{"formula": "Nb2Ti5N7", "sg": "C2/m", "case": "(010) biaxial strain, ε = +1.5%", "xc": "PET-OMat-S (machine-learned potential)", "strain energy E_s [meV per atom]": 6.924, "half-trace of the in-plane stress tensor (compression negative) [GPa]": 7.182}
{"formula": "ordered CoGe0.125Si0.875", "sg": "R3", "case": "shear strain of +5.4% between the [0001] and [1-100] directions", "xc": "GFN1-xTB (tight binding)", "strain energy E_s [meV per atom]": 8.347, "shear stress τ [GPa]": 4.271}
{"formula": "hexagonal Na3Sb", "sg": "P63/mmc", "case": "-1.2% biaxial strain in the (11-20) plane", "xc": "PBEsol", "strain energy E_s [meV per atom]": 1.985, "half-trace of the in-plane stress tensor (compression negative) [GPa]": -0.607}
{"formula": "Ga2In2SeTe3", "sg": "Fmm2", "case": "(100) biaxial strain, ε = +1.5%", "xc": "MACE-MPA-0 (machine-learned potential)", "strain energy E_s [meV per atom]": 1.280, "half-trace of the in-plane stress tensor (compression negative) [GPa]": 0.430}
{"formula": "zinc-blende InAs", "sg": "F-43m", "case": "-1% uniaxial strain along [111]", "xc": "PBEsol", "strain energy E_s [meV per atom]": 0.765, "longitudinal stress in uniaxial tension (+) or compression (−) [GPa]": -0.824}
{"formula": "Cu3Ni", "sg": "Pmmm", "case": "(001) biaxial strain, ε = -3.6%", "xc": "MEAM (force field)", "strain energy E_s [meV per atom]": 27.04, "half-trace of the in-plane stress tensor (compression negative) [GPa]": -10.58}
{"formula": "In2GaAlN4", "sg": "Cm", "case": "-0.75% uniaxial strain along [100]", "xc": "PET-OMat-S (machine-learned potential)", "strain energy E_s [meV per atom]": 0.630, "longitudinal stress in uniaxial tension (+) or compression (−) [GPa]": -1.978}
{"formula": "Ta2MoVC4", "sg": "C2/m", "case": "-1% biaxial strain in the (001) plane", "xc": "MACE-MPA-0 (machine-learned potential)", "strain energy E_s [meV per atom]": 4.526, "half-trace of the in-plane stress tensor (compression negative) [GPa]": -7.010}